First-principles data

beta-Ga$_{2}$O$_{3}$ (C2/m), beryllium replacing gallium paired with a hydrogen interstitial defect, charge +1, at a 4-fold site of Ga, C1 symmetry, local vibrational mode: the 2nd highest of 3, a bend or wag of H across its bond to O by HSE06 at r²SCAN's lattice -> mode frequency (harmonic) 1024 cm^-1